compound; method; remark; result
TiRe(110) deposited on La₂Hf₂O₇(110); r2SCAN+rVV10 with HSE06 band edges; this method failed a lab check: a barrier's change between two metals on one substrate; "n-type SBH 1.98 eV; p-type SBH 3.92 eV"
Pb electrode on a-SiO₂; r2SCAN; a learned potential made the glass; "effective work function 3.82 eV; work function of the separated electrode 3.86 eV; unrelaxed work of separation 0.042 J m-2"
Li(111)/hexagonal MoS₂(0001) stack; r2SCAN+rVV10; this method failed a lab check: work of separation; work of separation 1.06 J m-2
Ag(100)/NaScO₂(101̄4) stack; r2SCAN+rVV10; -; "closest atomic contact across the interface 2.49 Å; interface dipole Δ 1.32 eV"
PdCu₃(110)/WC(112̄0) stack, lattice match 4; r2SCAN+rVV10; -; "work of separation 3.74 J m-2; closest atomic contact across the interface 1.98 Å; contact potential difference (CPD) -0.363 eV"
a-SiO₂/a-HfO₂ heterostructure with a ternary oxide interlayer of 75 cation% Ca and 25 cation% Ti; r2SCAN; a learned potential made the glass; "V_t shift -0.563 V; additional thickness 2.12 Å; formation energy per cation from the crystalline oxide -0.543 eV"
SmSF(001)/Si(111), lattice match 3; r2SCAN+rVV10 with HSE06 band edges; 4f levels left out; "valence band lineup (SmSF measured from Si) -2.11 eV; conduction band lineup (SmSF measured from Si) -1.19 eV"
R-3m PtCoO2(0001) on R-3m GeSb2Te4(0001); r2SCAN+rVV10; this method failed a lab check: work of separation; work of separation 2.65 J m-2